Calculated properties

CaSrS$_{4}$ (P4/nbm) by HSE06 => formation energy -1.48 eV per atom
Sn$_{2}$SeS$_{3}$ (Pmc2$_{1}$) by PBEsol => formation energy -0.25 eV per atom
LaGe (Cmcm) by PET-MAD-S 1.6 (machine-learned potential) => formation energy -0.93 eV per atom
BiLuBa$_{2}$O$_{6}$ (C2/m) by SCAN => formation energy -2.69 eV per atom
CdRb$_{2}$Si (Cmcm) by SevenNet-l3i5 (machine-learned potential) => formation energy -0.01 eV per atom
IrTi$_{3}$ (P4/mmm) by r²SCAN => formation energy -0.56 eV per atom
Tl$_{3}$Na$_{2}$RbI$_{6}$ (C2/m) by PET-OMAD-S (machine-learned potential) => formation energy -1.07 eV per atom
Re$_{7}$V$_{2}$ (P$\bar{3}$m1) by MACE-MPA-0 (machine-learned potential) => formation energy -0.03 eV per atom